First-principles data

- MgSc2In in P4/mmm, Cd substituting for In, 1 in 8: r2SCAN+SOC (remark: doubtful: the average over energy may be far from the value at the Fermi level itself, and can even change the other way) mean density of states in a window of roughly ±0.4 eV centred on EF 0.802 states/eV per atom
- trigonal Zn₂Al₃ in P-3m1: LDA (remark: doubtful: it includes the strain energy of another functional's geometry) formation enthalpy 0.05 eV per atom